HSE06 on r2SCAN geometries gives an In atom (bonded to 4 O and 1 H; to 6 O without the defect; 1.98 Å from the defect) at an O vacancy holding one H (charge -1; as H on metal; the missing O was bonded to 2 In, 1 Ga and 1 Zn; nearest metals Zn at 1.8 Å, In at 1.8 Å, Ga at 1.9 Å, In at 2.7 Å and Ga at 3.3 Å) in a-InGaZnO4 cooled at a rate of 270 × 10¹² K/s (remark: such values missed their lab check, which had only other elements; a learned potential made the glass; it may ionize in a larger cell; metals trap two of the electrons, and in HSE06 such forms are almost never as stable as charge +1; includes a lasting rearrangement of the glass) a quadrupole coupling C_Q of ¹¹⁵In of 150 MHz. DFT-r2SCAN gives an In atom (bonded to 6 O; 2.70 Å from the defect) at interstitial H (charge +1; as a hydroxyl; nearest metals Zn at 2.3 Å, In at 2.6 Å, In at 2.7 Å, In at 2.7 Å and Zn at 3.0 Å) in amorphous In-Ga-Zn-O (In:Ga:Zn = 5:1:3) (remark: such values missed their lab check, which had only other elements; a learned potential made the glass) a quadrupole coupling C_Q of ¹¹⁵In of -110 MHz and a field-gradient asymmetry η of 0.86. LAK on r2SCAN geometries predicts that an In atom (bonded to 4 O; to 5 O without the defect; 2.28 Å from the defect) at an O vacancy (charge 0; the missing O was bonded to 2 In and 1 Zn; nearest metals Zn at 1.6 Å, In at 1.9 Å, In at 2.3 Å, Zn at 2.7 Å and Zn at 3.1 Å) in amorphous oxide of In and Zn in the atomic ratio 1:3 (remark: such values missed their lab check, which had only other elements; a learned potential made the glass; it may ionize in a larger cell) has a quadrupole coupling C_Q of ¹¹⁵In of 315 MHz. HSE06 on r2SCAN geometries predicts that an In atom (with a share of the trapped electrons; neighbours O at 2.18, 2.26, 2.35 and 2.46 Å; nearest metal Zn at 2.60 Å; 4.01 Å from the defect) at interstitial H (charge -1; as a hydroxyl; nearest metals In at 2.5 Å, Zn at 2.5 Å, In at 2.6 Å, In at 2.6 Å and Zn at 2.7 Å) in amorphous In-Ga-Zn oxide (In:Ga:Zn = 2:1:1) (remark: such values missed their lab check, which had only other elements; a learned potential made the glass; metals trap two of the electrons, and in HSE06 such forms are almost never as stable as charge +1) has a quadrupole coupling C_Q of ¹¹⁵In of -436 MHz and a field-gradient asymmetry η of 0.28. HSE06 on r2SCAN geometries predicts that an In atom (bonded to 6 O; 2.55 Å from the defect) at an O vacancy holding one H (charge +1; as H on metal; the missing O was bonded to 2 In and 2 Zn; nearest metals Zn at 1.8 Å, Zn at 1.9 Å, In at 2.0 Å, In at 2.6 Å and In at 3.7 Å) in amorphous In-Ga-Zn-O (In:Ga:Zn = 4:2:3) (remark: such values missed their lab check, which had only other elements; a learned potential made the glass) has a quadrupole coupling C_Q of ¹¹⁵In of -238 MHz. DFT-r2SCAN predicts that an In atom (bonded to 6 O; 3.61 Å from the defect) at an O vacancy (charge +2; the missing O was bonded to 1 In and 3 Zn; nearest metals Zn at 2.0 Å, Zn at 2.2 Å, Zn at 2.5 Å, In at 2.6 Å and Zn at 3.4 Å) in amorphous oxide of In and Zn in the atomic ratio 1:1 (remark: such values missed their lab check, which had only other elements; a learned potential made the glass) has a quadrupole coupling C_Q of ¹¹⁵In of 217 MHz and a field-gradient asymmetry η of 0.34. HSE06 on r2SCAN geometries predicts that an In atom (bonded to 6 O; 3.90 Å from the defect) at an O vacancy holding two H (charge +2; as one H on metal and a hydroxyl; the missing O was bonded to 4 In and 1 Zn; nearest metals Zn at 2.0 Å, In at 2.3 Å, In at 2.6 Å, In at 2.7 Å and In at 2.8 Å) in amorphous oxide of In and Zn in the atomic ratio 5:1 (remark: such values missed their lab check, which had only other elements; a learned potential made the glass) has a quadrupole coupling C_Q of ¹¹⁵In of -172 MHz. HSE06 on r2SCAN geometries predicts that an In atom (bonded to 5 O; 3.79 Å from the defect) at an O vacancy holding one H (charge -1; as H on metal; the missing O was bonded to 4 In; nearest metals In at 1.7 Å, In at 1.9 Å, In at 2.2 Å, In at 3.1 Å and In at 3.7 Å) in amorphous In-Ga-Zn oxide (In:Ga:Zn = 10:1:1) (remark: such values missed their lab check, which had only other elements; a learned potential made the glass; it may ionize in a larger cell; metals trap two of the electrons, and in HSE06 such forms are almost never as stable as charge +1) has a quadrupole coupling C_Q of ¹¹⁵In of 198 MHz.